Calculated properties

At the r²SCAN+SOC level, electrons in Ba2AlTe4 [P21/m] (remark: The undoped crystal's own electrons and holes change the coefficient by 10 μV/K or more up to 10²¹ per cm³ at 300 K, up to 10²¹ at 600 K and up to 10²¹ at 900 K, and the second set's often at heavier doping and lower temperature too. Those values, of which some even have their sign reversed, hang on the overlap, and on giving electrons and holes the same relaxation time. r2SCAN can close a real gap. HSE06 gives these bands no gap) shows a thermopower S with 1e+18 carriers/cm³ at 600 K of 0 μV K⁻¹, a thermopower S with 1e+19 carriers/cm³ at 600 K of 0 μV K⁻¹, a thermopower S with 1e+20 carriers/cm³ at 600 K of 1 μV K⁻¹ and a thermopower S with 1e+21 carriers/cm³ at 600 K of 4 μV K⁻¹.
According to r²SCAN+SOC, positive charge carriers (holes) in trigonal YAgZnF$_{6}$ [P-31c] (remark: The holes are so heavy that they may hop rather than move in bands, which the calculation assumes) has a thermopower S with 1e+18 carriers/cm³ at 600 K of 853 μV K⁻¹, a thermopower S with 1e+19 carriers/cm³ at 600 K of 654 μV K⁻¹, a thermopower S with 1e+20 carriers/cm³ at 600 K of 456 μV K⁻¹ and a thermopower S with 1e+21 carriers/cm³ at 600 K of 256 μV K⁻¹.
According to HSE06+SOC, negative charge carriers (e⁻) in rhombohedral AlNb$_{3}$(PO$_{4}$)$_{6}$ [R3] (remark: The electrons are so heavy that they may hop rather than move in bands, which the calculation assumes) has a thermopower S with 1e+18 carriers/cm³ at 600 K of -770 μV K⁻¹, a thermopower S with 1e+19 carriers/cm³ at 600 K of -571 μV K⁻¹, a thermopower S with 1e+20 carriers/cm³ at 600 K of -373 μV K⁻¹ and a thermopower S with 1e+21 carriers/cm³ at 600 K of -174 μV K⁻¹.
According to HSE06+SOC, negative charge carriers (e⁻) in PbCl2-type ThS$_{2}$ [Pnma] has a thermopower S with 1e+18 carriers/cm³ at 600 K of -526 μV K⁻¹, a thermopower S with 1e+19 carriers/cm³ at 600 K of -330 μV K⁻¹ and a thermopower S with 1e+20 carriers/cm³ at 600 K of -147 μV K⁻¹.